Simulation summary

formula; method; log10 of the forward rate coefficient in s⁻¹ at 200 °C; log10 of the forward rate coefficient in s⁻¹ at 300 °C; log10 of the forward rate coefficient in s⁻¹ at 400 °C; base-10 logarithm of the per-site reverse rate constant in s⁻¹ at 300 °C and unit coverages
the reaction CH3CHCH* → CH2CHCH* + H* on Rh(100); harmonic transition-state theory on RPBE//rev-vdW-DF2; 8.9; 9.6; 10.0; 7.7